Relaxed structures from a DFT study of Ag on Si's site in SiC (F-43m)

They can include metastable forms and reference structures, such as a clean host or a free molecule. Learned potentials proposed many of the starting structures, and made any amorphous part.

A periodic cell (AgC108Si107, charge -2, net moment 1 μB), relaxed in HSE06:
216
Lattice="0 13.0701 0 -13.0701 0 0 0 0 13.0701" pbc="T T T"
Si -4.358 -0.001 0
Si -6.538 2.174 0.005
Si -2.176 2.177 0.001
Si -8.713 4.356 0.004
Si -4.355 4.356 0
Si 0.001 4.354 0.001
Si -10.891 6.536 0
Si -2.178 6.533 0
Si -13.066 8.716 0.005
Si -2.178 10.891 0.004
C -12.128 1.236 0.942
C -9.658 11.837 0.918
C -7.62 1.092 1.086
C -3.268 1.089 1.089
C -9.795 3.274 1.089
C -5.442 3.271 1.087
C -1.109 3.287 1.093
C -11.981 5.446 1.089
C -3.272 5.45 1.088
C -7.619 5.45 1.087
C -9.802 7.624 1.088
C -5.438 7.616 1.087
C -1.093 7.62 1.087
C -11.984 9.798 1.086
C -7.597 9.775 1.087
C -3.272 9.797 1.087
C -5.446 11.98 1.088
C -1.096 11.973 1.089
Si -8.714 10.893 2.147
Si -6.546 0.002 2.177
Si -8.704 2.185 2.202
Si -4.358 2.178 2.179
Si -0.008 2.186 2.19
Si -10.89 4.35 2.18
Si -6.522 4.369 2.181
Si -2.186 4.364 2.18
Si -8.714 6.536 2.178
Si -4.356 6.534 2.179
Si 0 6.536 2.179
Si -10.894 8.724 2.177
Si -6.527 8.705 2.174
Si -2.191 8.701 2.181
Si -4.358 10.892 2.178
Si -0.007 10.882 2.202
Ag -10.883 13.062 2.186
Si -2.172 13.068 2.18
C -5.446 1.09 3.269
C -1.096 1.089 3.275
C -11.981 3.274 3.275
C -7.589 3.303 3.265
C -3.271 3.271 3.271
C -9.801 5.446 3.269
C -1.092 5.449 3.271
C -5.437 5.456 3.269
C -11.982 7.624 3.269
C -7.623 7.624 3.269
C -3.278 7.615 3.269
C -9.805 9.806 3.265
C -5.445 9.801 3.269
C -1.125 9.767 3.265
C -7.628 11.984 3.265
C -3.268 11.979 3.269
C -9.658 1.26 3.412
C -12.152 11.837 3.412
Si -8.721 8.722 4.349
Si -6.544 10.899 4.349
Si -8.714 0.031 4.356
Si -4.358 0 4.357
Si -10.868 2.185 4.366
Si -6.537 2.184 4.358
Si -2.178 2.175 4.358
Si -13.067 4.356 4.358
Si -8.71 4.354 4.36
Si -4.357 4.359 4.358
Si -10.892 6.536 4.357
Si -6.535 6.537 4.357
Si -2.181 6.536 4.358
Si -4.359 8.713 4.357
Si -0.006 8.715 4.358
Si -10.923 10.893 4.356
Si -2.176 10.888 4.36
Si -0.007 13.047 4.366
C -1.091 3.269 5.449
C -3.268 5.446 5.449
C -7.62 5.451 5.45
C -9.801 7.624 5.448
C -5.447 7.625 5.448
C -7.626 9.804 5.445
C -3.273 9.799 5.45
C -9.805 11.984 5.443
C -5.445 11.98 5.448
C -11.984 1.092 5.451
C -7.597 1.092 5.473
C -3.272 1.091 5.451
C -9.806 3.303 5.481
C -5.442 3.273 5.451
C -11.983 5.45 5.451
C -1.095 7.62 5.451
C -11.984 9.775 5.473
C -1.125 11.984 5.481
Si -10.894 0.002 6.525
Si -6.527 0.004 6.543
Si -13.066 2.174 6.532
Si -8.712 2.184 6.533
Si -4.357 2.18 6.537
Si -10.889 4.369 6.548
Si -6.535 4.358 6.535
Si -2.178 4.356 6.536
Si -8.713 6.537 6.535
Si -4.358 6.536 6.535
Si -0.002 6.536 6.537
Si -10.896 8.705 6.543
Si -6.538 8.716 6.532
Si -2.18 8.713 6.535
Si -8.721 10.899 6.526
Si -4.359 10.891 6.535
Si -0.006 10.89 6.533
Si -2.191 13.067 6.548
C -9.802 1.09 7.624
C -5.438 1.091 7.632
C -1.093 1.092 7.629
C -11.984 3.271 7.629
C -7.62 3.273 7.628
C -3.267 3.269 7.627
C -5.444 5.447 7.626
C -1.091 5.445 7.627
C -9.801 5.456 7.633
C -11.983 7.616 7.632
C -7.622 7.625 7.623
C -3.269 7.623 7.626
C -9.801 9.801 7.625
C -5.447 9.8 7.623
C -1.095 9.798 7.628
C -11.982 11.98 7.624
C -7.623 11.98 7.625
C -3.278 11.979 7.633
Si -8.714 0 8.712
Si -4.356 0 8.714
Si 0 -0.001 8.712
Si -10.891 2.178 8.712
Si -6.533 2.18 8.713
Si -2.178 2.179 8.715
Si -8.712 4.359 8.713
Si -4.356 4.357 8.714
Si 0 4.356 8.715
Si -10.892 6.534 8.714
Si -6.535 6.536 8.713
Si -2.179 6.534 8.714
Si -8.713 8.713 8.712
Si -4.358 8.713 8.713
Si -0.002 8.712 8.713
Si -10.892 10.892 8.712
Si -6.535 10.891 8.712
Si -2.181 10.89 8.713
C -11.981 1.089 9.803
C -7.619 1.091 9.798
C -3.272 1.09 9.799
C -9.799 3.271 9.8
C -5.444 3.269 9.803
C -1.091 3.269 9.803
C -11.982 5.45 9.799
C -7.621 5.446 9.802
C -3.267 5.446 9.803
C -9.801 7.615 9.792
C -5.444 7.623 9.801
C -1.091 7.622 9.803
C -11.983 9.797 9.798
C -7.62 9.799 9.797
C -3.268 9.799 9.802
C -9.801 11.979 9.802
C -5.437 11.979 9.792
C -1.092 11.977 9.8
Si -8.713 2.175 10.892
Si -4.355 2.179 10.892
Si 0.001 2.177 10.894
Si -10.89 4.364 10.884
Si -6.535 4.356 10.893
Si -2.177 4.355 10.893
Si -8.712 6.536 10.889
Si -4.356 6.534 10.892
Si 0 6.533 10.892
Si -10.889 8.701 10.879
Si -6.535 8.713 10.89
Si -2.178 8.713 10.893
Si -13.067 10.891 10.892
Si -8.71 10.888 10.894
Si -4.357 10.89 10.889
Si -10.89 13.068 10.899
Si -6.522 13.067 10.879
Si -2.186 13.069 10.884
C -9.806 9.767 11.946
C -7.589 11.984 11.946
C -9.795 1.089 11.974
C -5.442 1.092 11.977
C -1.109 1.086 11.962
C -11.978 3.287 11.962
C -7.622 3.269 11.979
C -3.267 3.269 11.979
C -9.799 5.449 11.978
C -5.444 5.445 11.979
C -1.091 5.445 11.979
C -11.984 7.62 11.977
C -7.62 7.62 11.976
C -3.267 7.622 11.979
C -5.442 9.798 11.976
C -1.091 9.8 11.979
C -11.981 11.973 11.974
C -3.271 11.977 11.978
Si -10.881 2.186 13.062
Si -6.533 6.536 13.068
Si -8.712 8.715 13.064
Si -4.357 8.712 13.068
Si -10.868 10.882 13.063
Si -6.537 10.89 13.064
Si -8.704 13.047 13.063
Si -0.008 13.059 13.062

A periodic cell (AgC108Si107, charge -1, net moment 2 μB), relaxed in HSE06:
216
Lattice="0 13.0701 0 -13.0701 0 0 0 0 13.0701" pbc="T T T"
Si -6.534 2.179 0
Si -2.191 2.19 0.001
Si -8.701 4.37 -0.001
Si -4.365 4.364 0
Si -10.891 6.536 0
Si -6.536 6.534 0
Si -2.179 6.536 0.001
Si -8.706 8.705 0
Si -4.371 8.699 0.005
Si -0.002 8.719 0.002
Si -10.88 10.879 0.001
Si -6.534 10.891 0.001
Si -2.195 10.875 0.034
Ag -0.022 13.048 0.022
Si -4.351 13.068 0.002
C -7.624 1.09 1.089
C -3.268 1.085 1.094
C -9.775 3.296 1.086
C -5.447 3.269 1.091
C -1.09 3.271 1.09
C -11.98 5.446 1.089
C -3.27 5.447 1.091
C -7.618 5.452 1.09
C -9.801 7.623 1.091
C -5.457 7.613 1.091
C -1.091 7.624 1.091
C -11.985 9.802 1.094
C -7.623 9.8 1.091
C -3.305 9.765 1.092
C -9.799 11.98 1.09
C -5.446 11.979 1.091
C -11.829 1.242 1.211
C -1.247 11.822 1.248
Si -10.88 -0.001 2.191
Si -6.534 -0.001 2.179
Si -8.712 2.183 2.178
Si -4.355 2.173 2.178
Si -0.001 2.19 2.191
Si -10.888 4.358 2.178
Si -6.535 4.357 2.179
Si -2.179 4.357 2.179
Si -8.713 6.535 2.179
Si -4.36 6.533 2.181
Si -0.001 6.536 2.179
Si -10.897 8.715 2.178
Si -6.537 8.71 2.181
Si -2.186 8.711 2.186
Si -8.713 10.891 2.179
Si -4.359 10.884 2.186
Si -0.034 10.875 2.195
Si -2.195 13.036 2.195
C -9.784 1.091 3.286
C -5.449 1.09 3.271
C -1.094 1.086 3.269
C -11.979 3.287 3.286
C -7.622 3.27 3.27
C -3.269 3.267 3.269
C -9.8 5.448 3.27
C -5.448 5.444 3.27
C -1.091 5.447 3.27
C -11.98 7.621 3.271
C -7.626 7.623 3.27
C -3.274 7.617 3.274
C -9.803 9.801 3.269
C -5.453 9.796 3.274
C -1.092 9.765 3.305
C -11.985 11.976 3.269
C -7.623 11.979 3.27
C -3.305 11.978 3.305
Si -8.706 0 4.365
Si -10.89 2.18 4.358
Si -6.535 2.179 4.357
Si -2.178 2.173 4.355
Si -8.713 4.357 4.356
Si -4.357 4.355 4.357
Si 0 4.364 4.365
Si -10.891 6.535 4.357
Si -6.536 6.534 4.358
Si -2.181 6.533 4.36
Si -8.715 8.713 4.357
Si -4.36 8.711 4.36
Si -0.005 8.699 4.371
Si -10.897 10.892 4.355
Si -6.537 10.889 4.36
Si -2.186 10.884 4.359
Si -4.371 13.066 4.371
Si -0.002 13.068 4.351
C -11.981 1.089 5.445
C -3.271 1.09 5.449
C -9.799 3.271 5.447
C -5.446 3.268 5.446
C -1.091 3.269 5.447
C -7.624 5.446 5.447
C -3.27 5.444 5.447
C -9.802 7.624 5.446
C -5.449 7.622 5.449
C -11.98 9.799 5.449
C -7.626 9.8 5.447
C -9.801 11.979 5.447
C -1.091 11.979 5.446
C -7.619 1.091 5.45
C -11.98 5.451 5.45
C -1.092 7.613 5.457
C -3.274 9.796 5.453
C -5.457 11.979 5.457
Si -10.891 0 6.534
Si -6.536 0 6.536
Si -2.179 -0.001 6.534
Si -8.711 2.181 6.533
Si -4.357 2.179 6.535
Si 0 2.179 6.534
Si -10.89 4.359 6.533
Si -6.534 4.357 6.534
Si -2.179 4.357 6.535
Si -8.713 6.536 6.534
Si -4.358 6.534 6.536
Si -0.001 6.534 6.536
Si -10.891 8.713 6.535
Si -6.536 8.713 6.536
Si -2.181 8.71 6.537
Si -8.713 10.891 6.535
Si -4.36 10.889 6.537
Si -0.001 10.891 6.534
C -9.798 1.092 7.619
C -5.45 1.091 7.619
C -1.089 1.09 7.624
C -11.978 3.272 7.619
C -7.623 3.27 7.623
C -3.27 3.27 7.622
C -9.8 5.447 7.623
C -5.447 5.446 7.624
C -1.09 5.452 7.618
C -11.98 7.62 7.619
C -7.624 7.623 7.624
C -3.27 7.623 7.626
C -9.8 9.8 7.622
C -5.448 9.8 7.626
C -1.091 9.8 7.623
C -11.98 11.981 7.624
C -7.618 11.98 7.618
C -3.27 11.979 7.623
Si -13.068 0.002 8.716
Si -8.701 0.001 8.701
Si -4.365 0 8.706
Si -10.889 2.182 8.707
Si -6.533 2.181 8.711
Si -2.178 2.183 8.712
Si -8.711 4.359 8.711
Si -4.356 4.357 8.713
Si 0.001 4.37 8.7
Si -10.89 6.537 8.711
Si -6.534 6.536 8.713
Si -2.179 6.535 8.713
Si -8.713 8.714 8.713
Si -4.357 8.713 8.715
Si 0 8.705 8.706
Si -10.888 10.892 8.712
Si -6.535 10.891 8.713
Si -2.179 10.891 8.713
C -11.974 1.096 9.792
C -7.619 1.092 9.798
C -3.286 1.091 9.783
C -9.799 3.271 9.799
C -5.447 3.271 9.799
C -1.086 3.296 9.774
C -7.623 5.447 9.8
C -3.27 5.448 9.8
C -11.978 5.451 9.798
C -9.799 7.623 9.799
C -5.446 7.624 9.802
C -1.091 7.623 9.801
C -11.979 9.784 9.783
C -7.622 9.8 9.8
C -3.269 9.801 9.803
C -9.774 11.984 9.774
C -5.447 11.979 9.801
C -1.09 11.98 9.799
Si -10.869 0.007 10.868
Si -6.534 0 10.891
Si -2.191 -0.001 10.88
Si -13.063 2.202 10.868
Si -8.707 2.182 10.888
Si -4.358 2.18 10.89
Si -10.889 4.363 10.888
Si -6.533 4.359 10.89
Si -2.178 4.358 10.887
Si -8.711 6.537 10.89
Si -4.357 6.535 10.891
Si 0 6.536 10.891
Si -10.89 8.712 10.89
Si -6.535 8.713 10.891
Si -2.178 8.715 10.897
Si -8.712 10.892 10.887
Si -4.355 10.892 10.897
Si -0.001 10.879 10.88
C -1.211 1.242 11.828
C -11.829 11.859 11.828
C -9.792 1.096 11.974
C -5.445 1.089 11.981
C -11.974 3.279 11.974
C -7.619 3.272 11.978
C -3.286 3.287 11.979
C -1.089 5.446 11.98
C -9.798 5.451 11.978
C -5.45 5.451 11.98
C -11.981 7.625 11.981
C -7.619 7.62 11.98
C -3.271 7.621 11.98
C -9.784 9.784 11.979
C -5.449 9.799 11.98
C -1.094 9.802 11.985
C -7.624 11.981 11.98
C -3.268 11.976 11.985
Si -8.716 0.002 13.068
Si -10.869 2.202 13.063
Si -13.068 4.355 13.068

A periodic cell (AgC108Si107, net moment 3 μB), relaxed in HSE06:
216
Lattice="0 13.0701 0 -13.0701 0 0 0 0 13.0701" pbc="T T T"
Si -8.712 0 0
Si -4.358 0 0
Ag 0 0 0
Si -6.535 2.18 0
Si -2.205 2.205 0.006
Si -8.702 4.368 -0.001
Si -4.368 4.368 0.001
Si 0 4.358 0
Si -10.89 6.535 0
Si -6.535 6.535 0
Si -2.18 6.535 0
Si -8.702 8.702 0.001
Si -4.368 8.702 -0.001
Si 0 8.712 0
Si -10.865 10.865 0.006
Si -6.535 10.89 0
C -7.624 1.09 1.09
C -3.272 1.092 1.092
C -9.78 3.29 1.092
C -5.449 3.27 1.091
C -1.092 3.272 1.092
C -11.98 5.446 1.09
C -3.271 5.449 1.091
C -7.619 5.451 1.091
C -9.8 7.621 1.091
C -5.452 7.619 1.091
C -1.09 7.624 1.09
C -11.978 9.798 1.092
C -7.622 9.8 1.091
C -3.291 9.779 1.092
C -9.798 11.978 1.092
C -5.446 11.98 1.09
C -11.835 1.235 1.235
C -1.236 11.835 1.236
Si -6.535 0 2.18
Si -2.205 0.006 2.205
Si -8.708 2.182 2.182
Si -4.361 2.181 2.181
Si -0.006 2.205 2.205
Si -10.888 4.362 2.182
Si -6.535 4.359 2.181
Si -2.181 4.361 2.181
Si -8.711 6.535 2.181
Si -4.359 6.535 2.181
Si 0 6.535 2.18
Si -10.889 8.709 2.181
Si -6.535 8.711 2.181
Si -2.182 8.708 2.182
Si -13.065 10.865 2.205
Si -8.709 10.889 2.181
Si -4.362 10.888 2.182
Si -10.865 13.064 2.205
C -9.78 1.092 3.29
C -5.449 1.091 3.271
C -1.092 1.092 3.272
C -11.978 3.29 3.29
C -7.622 3.271 3.271
C -3.269 3.269 3.269
C -9.799 5.449 3.271
C -5.447 5.446 3.269
C -1.091 5.448 3.271
C -11.979 7.621 3.271
C -7.624 7.624 3.269
C -3.271 7.621 3.271
C -9.801 9.801 3.269
C -5.449 9.799 3.271
C -1.092 9.78 3.291
C -11.978 11.978 3.272
C -7.622 11.979 3.271
C -3.291 11.978 3.291
Si -8.702 -0.001 4.368
Si -4.368 0.001 4.368
Si 0 0 4.358
Si -10.888 2.182 4.362
Si -6.535 2.181 4.359
Si -2.181 2.181 4.361
Si -8.712 4.358 4.358
Si -4.358 4.358 4.358
Si -0.001 4.368 4.368
Si -10.89 6.535 4.359
Si -6.535 6.535 4.358
Si -2.181 6.535 4.359
Si -8.712 8.712 4.358
Si -4.358 8.712 4.358
Si 0.001 8.702 4.368
Si -10.889 10.889 4.361
Si -6.535 10.889 4.359
Si -2.182 10.888 4.362
C -11.98 1.09 5.446
C -3.271 1.091 5.449
C -9.799 3.271 5.449
C -5.446 3.269 5.446
C -1.091 3.27 5.449
C -7.623 5.447 5.447
C -3.269 5.446 5.446
C -9.801 7.624 5.446
C -5.447 7.623 5.447
C -11.979 9.8 5.449
C -7.624 9.801 5.446
C -3.271 9.799 5.449
C -9.8 11.979 5.449
C -1.09 11.98 5.446
C -7.619 1.091 5.451
C -11.979 5.451 5.451
C -1.091 7.619 5.452
C -5.452 11.979 5.452
Si -10.89 0 6.535
Si -6.535 0 6.535
Si -2.18 0 6.535
Si -8.711 2.181 6.535
Si -4.359 2.181 6.535
Si 0 2.18 6.535
Si -10.889 4.359 6.535
Si -6.535 4.358 6.535
Si -2.181 4.359 6.535
Si -8.712 6.535 6.535
Si -4.358 6.535 6.535
Si 0 6.535 6.535
Si -10.889 8.711 6.535
Si -6.535 8.712 6.535
Si -2.181 8.711 6.535
Si -8.711 10.889 6.535
Si -4.359 10.889 6.535
Si 0 10.89 6.535
C -9.8 1.091 7.621
C -5.451 1.091 7.619
C -1.09 1.09 7.624
C -11.979 3.27 7.621
C -7.624 3.269 7.624
C -3.271 3.271 7.621
C -9.801 5.446 7.624
C -5.447 5.447 7.624
C -1.091 5.451 7.619
C -11.979 7.619 7.619
C -7.623 7.623 7.624
C -3.269 7.624 7.624
C -9.799 9.799 7.621
C -5.446 9.801 7.624
C -1.091 9.8 7.622
C -11.98 11.98 7.624
C -7.619 11.979 7.619
C -3.271 11.979 7.622
Si -8.702 0.001 8.702
Si -4.368 -0.001 8.702
Si 0 0 8.712
Si -10.889 2.182 8.709
Si -6.535 2.181 8.711
Si -2.182 2.182 8.708
Si -8.712 4.358 8.712
Si -4.358 4.358 8.712
Si 0.001 4.368 8.702
Si -10.889 6.535 8.711
Si -6.535 6.535 8.712
Si -2.181 6.535 8.711
Si -8.712 8.712 8.712
Si -4.358 8.712 8.712
Si -0.001 8.702 8.702
Si -10.888 10.888 8.708
Si -6.535 10.889 8.711
Si -2.181 10.889 8.709
C -11.978 1.092 9.798
C -7.621 1.091 9.8
C -3.29 1.092 9.78
C -9.801 3.269 9.801
C -5.449 3.271 9.799
C -1.092 3.29 9.78
C -11.979 5.449 9.8
C -7.624 5.446 9.801
C -3.271 5.449 9.799
C -9.799 7.621 9.799
C -5.446 7.624 9.801
C -1.091 7.621 9.8
C -11.978 9.78 9.78
C -7.621 9.799 9.799
C -3.269 9.801 9.801
C -9.78 11.978 9.78
C -5.449 11.979 9.8
C -1.092 11.978 9.798
Si -10.865 0.006 10.865
Si -6.535 0 10.89
Si -13.064 2.205 10.865
Si -8.709 2.182 10.889
Si -4.362 2.182 10.888
Si -10.889 4.361 10.889
Si -6.535 4.359 10.889
Si -2.182 4.362 10.888
Si -8.711 6.535 10.889
Si -4.359 6.535 10.89
Si 0 6.535 10.89
Si -10.888 8.708 10.888
Si -6.535 8.711 10.89
Si -2.181 8.709 10.889
Si -8.708 10.888 10.888
Si -4.361 10.889 10.889
Si -0.006 10.865 10.865
Si -2.205 13.064 10.865
C -1.235 1.235 11.835
C -11.835 11.835 11.835
C -9.798 1.092 11.978
C -5.446 1.09 11.98
C -11.978 3.273 11.978
C -7.621 3.27 11.979
C -3.29 3.29 11.978
C -9.8 5.449 11.979
C -1.09 5.446 11.98
C -5.451 5.451 11.979
C -11.98 7.624 11.98
C -7.619 7.619 11.979
C -3.27 7.621 11.979
C -9.78 9.78 11.978
C -5.449 9.8 11.979
C -1.092 9.798 11.978
C -7.624 11.98 11.98
C -3.272 11.978 11.978
Si -10.865 2.205 13.064
Si -2.205 10.865 13.065

A periodic cell (AgC108Si107, charge +1, net moment 2 μB), relaxed in HSE06:
216
Lattice="0 13.0701 0 -13.0701 0 0 0 0 13.0701" pbc="T T T"
Si -8.706 0.001 0.001
Ag -0.013 0.013 0.013
Si -6.534 2.181 -0.001
Si -2.206 2.206 0.009
Si -4.366 4.366 0.002
Si -10.889 6.534 0.001
Si -6.536 6.535 0.001
Si -2.18 6.534 -0.001
Si -8.704 8.704 0.008
Si -0.001 8.706 0.001
Si -10.863 10.863 0.039
Si -6.534 10.889 0.001
C -7.623 1.09 1.09
C -3.268 1.088 1.088
C -9.776 3.293 1.094
C -5.446 3.269 1.089
C -1.088 3.268 1.088
C -11.98 5.446 1.09
C -3.269 5.446 1.089
C -7.618 5.451 1.091
C -9.8 7.621 1.092
C -5.451 7.618 1.091
C -1.09 7.623 1.09
C -11.98 9.793 1.097
C -7.621 9.8 1.092
C -3.293 9.776 1.094
C -9.793 11.98 1.097
C -5.445 11.98 1.09
C -11.813 1.226 1.226
C -1.226 11.813 1.226
Si -6.534 -0.001 2.181
Si -2.206 0.009 2.206
Si -8.704 2.183 2.183
Si -4.361 2.182 2.182
Si -0.009 2.206 2.206
Si -10.884 4.365 2.181
Si -6.533 4.359 2.181
Si -2.182 4.361 2.182
Si -8.709 6.534 2.182
Si -4.359 6.533 2.181
Si 0.001 6.534 2.181
Si -10.885 8.702 2.188
Si -6.534 8.709 2.182
Si -2.183 8.704 2.183
Si -13.059 10.853 2.217
Si -8.702 10.885 2.188
Si -4.365 10.884 2.181
Si -10.853 13.058 2.217
C -9.776 1.094 3.293
C -5.446 1.089 3.269
C -1.088 1.088 3.268
C -11.971 3.283 3.283
C -7.619 3.271 3.271
C -3.267 3.267 3.267
C -9.798 5.449 3.271
C -5.446 5.446 3.269
C -1.089 5.446 3.269
C -11.98 7.62 3.272
C -7.624 7.624 3.27
C -3.271 7.619 3.271
C -9.8 9.8 3.271
C -5.449 9.798 3.271
C -1.094 9.776 3.293
C -11.977 11.977 3.273
C -7.62 11.98 3.272
C -3.283 11.971 3.283
Si -4.366 0.002 4.366
Si -10.884 2.181 4.365
Si -6.533 2.181 4.359
Si -2.182 2.182 4.361
Si -8.71 4.359 4.359
Si -4.358 4.358 4.358
Si -0.002 4.366 4.366
Si -10.888 6.535 4.361
Si -6.534 6.534 4.359
Si -2.181 6.533 4.359
Si -13.068 8.698 4.371
Si -8.711 8.711 4.361
Si -4.359 8.71 4.359
Si -10.886 10.886 4.365
Si -6.535 10.888 4.361
Si -2.181 10.884 4.365
Si -13.068 13.068 4.361
Si -8.698 13.068 4.371
C -11.98 1.09 5.445
C -3.269 1.089 5.446
C -9.798 3.271 5.449
C -5.446 3.269 5.446
C -1.089 3.269 5.446
C -11.978 5.45 5.45
C -7.623 5.447 5.447
C -3.269 5.446 5.446
C -9.801 7.625 5.449
C -5.447 7.623 5.447
C -11.98 9.799 5.45
C -7.625 9.801 5.449
C -3.271 9.798 5.449
C -9.799 11.98 5.45
C -5.45 11.979 5.45
C -1.09 11.98 5.446
C -7.618 1.091 5.451
C -1.091 7.618 5.451
Si -10.889 0.001 6.534
Si -6.535 0.001 6.536
Si -2.18 -0.001 6.534
Si -8.709 2.182 6.534
Si -4.359 2.181 6.533
Si 0.001 2.181 6.534
Si -10.888 4.361 6.535
Si -6.534 4.359 6.534
Si -2.181 4.359 6.533
Si -8.712 6.536 6.536
Si -4.359 6.534 6.534
Si -0.001 6.535 6.536
Si -10.89 8.712 6.537
Si -6.536 8.712 6.536
Si -2.182 8.709 6.534
Si -8.712 10.89 6.537
Si -4.361 10.888 6.535
Si 0 10.889 6.534
C -9.8 1.092 7.621
C -5.451 1.091 7.618
C -1.09 1.09 7.623
C -11.98 3.272 7.62
C -7.624 3.27 7.624
C -3.271 3.271 7.619
C -9.801 5.448 7.625
C -5.447 5.447 7.623
C -1.091 5.451 7.618
C -11.98 7.624 7.624
C -7.625 7.625 7.625
C -3.27 7.624 7.624
C -9.802 9.802 7.626
C -5.448 9.801 7.625
C -1.092 9.8 7.621
C -11.982 11.982 7.624
C -7.624 11.98 7.624
C -3.272 11.98 7.62
Si -8.704 0.008 8.704
Si -0.001 0.001 8.706
Si -10.885 2.188 8.702
Si -6.534 2.182 8.709
Si -2.183 2.183 8.704
Si -13.068 4.371 8.698
Si -8.711 4.361 8.711
Si -4.359 4.359 8.71
Si -10.89 6.537 8.712
Si -6.536 6.536 8.712
Si -2.182 6.534 8.709
Si -8.713 8.713 8.713
Si -4.361 8.711 8.711
Si -0.008 8.704 8.704
Si -10.892 10.892 8.707
Si -6.537 10.89 8.712
Si -2.188 10.885 8.702
Si -4.371 13.068 8.698
C -11.98 1.097 9.793
C -7.621 1.092 9.8
C -3.293 1.094 9.776
C -9.8 3.271 9.8
C -5.449 3.271 9.798
C -1.094 3.293 9.776
C -11.98 5.45 9.799
C -7.625 5.448 9.801
C -3.271 5.449 9.798
C -9.802 7.626 9.802
C -5.448 7.625 9.801
C -1.092 7.621 9.8
C -11.977 9.793 9.793
C -7.626 9.802 9.802
C -3.271 9.8 9.8
C -9.793 11.977 9.793
C -5.45 11.98 9.799
C -1.097 11.98 9.793
Si -10.863 0.039 10.863
Si -6.534 0.001 10.889
Si -13.058 2.217 10.853
Si -8.702 2.188 10.885
Si -4.365 2.181 10.884
Si -10.886 4.365 10.886
Si -6.535 4.361 10.888
Si -2.181 4.365 10.884
Si -8.712 6.537 10.89
Si -4.361 6.535 10.888
Si -0.001 6.534 10.889
Si -10.892 8.707 10.892
Si -6.537 8.712 10.89
Si -2.188 8.702 10.885
Si -8.707 10.892 10.892
Si -4.365 10.886 10.886
Si -0.039 10.863 10.863
Si -2.217 13.058 10.853
C -1.226 1.226 11.813
C -11.855 11.855 11.855
C -9.793 1.097 11.98
C -5.445 1.09 11.98
C -11.977 3.273 11.977
C -7.62 3.272 11.98
C -3.283 3.283 11.971
C -9.799 5.45 11.98
C -5.45 5.45 11.979
C -1.09 5.446 11.98
C -11.982 7.624 11.982
C -7.624 7.624 11.98
C -3.272 7.62 11.98
C -9.793 9.793 11.977
C -5.45 9.799 11.98
C -1.097 9.793 11.98
C -7.624 11.982 11.982
C -3.273 11.977 11.977
Si -10.853 2.218 13.058
Si -13.068 4.361 13.068
Si -8.698 4.371 13.068
Si -4.371 8.698 13.068
Si -2.217 10.853 13.059
Si -4.361 13.068 13.068
